Calculated properties

crystal  symmetry  case  method  minimum optical phonon frequency ω<sub>min</sub> at the Γ point (imaginary modes negative) [1/cm]
ZnWO4  P2/c  +2% uniaxial strain along [010]  hybrid DFT (HSE06)  79.87